strontium iridium aluminum silicide SrIrAl<sub>4</sub>Si<sub>2</sub> [No. 123]; r²SCAN; states at the Fermi level per eV per atom of its element (Sr 4d) 0.15; states at the Fermi level per eV per atom of its element (Ir 5d) 0.12; states at the Fermi level per eV per atom of its element (Al 3p) 0.21; states at the Fermi level per eV per atom of its element (Si 3p) 0.16